Compound; Symmetry; Case; Method; Strain energy Es [meV atom⁻¹]; ⟨σ∥⟩ (tension positive) [GPa]
Al8C2S7O; Cm; (010)-plane biaxial strain: +0.75%; DFT-r2SCAN; 0.715; 0.878
CoPtCu5; Cm; (001)-plane biaxial strain: +1%; PET-OMat-S (machine-learned potential); 1.810; 2.344
GaAl4As4Sb; Imm2; (001)-plane biaxial strain: +1.5%, cell clamped out of plane; MACE-MPA-0 (machine-learned potential); 4.964; 2.076
Mg4S2SeTe; P3m1; (0001)-plane biaxial strain: +1%; DFT-PBEsol; 1.081; 0.668